hydroxylated monoclinic ZrO2(-111), with 4.5 bridging OH per nm², reaction [C4H9S]* + HfCl4 → Cl* + [C4H9S]HfCl3 at a full inhibitor layer of butanethiol (bound by BuSH + OH* → C4H9S* + H2O; 3.0 per nm²), less one molecule per cell,, 1.33 nm² cell, gas at 10 Pa
functional: transition-state theory on optB88-vdW//r²SCAN+rVV10
remark: not checked against measurements; from a constrained structure, not a true saddle; the adsorbed product is only the whole precursor, with a bridging ligand; the products lie above the transition state; the top may be a constrained point on the way into the layer; with estimated vibrations
log10 of the net rate per site in s⁻¹, ignoring competing reactions (150 °C): -17.3
log10 of the net rate per site in s⁻¹, ignoring competing reactions (250 °C): -10.2
log10 of the net rate per site in s⁻¹, ignoring competing reactions (350 °C): -5.4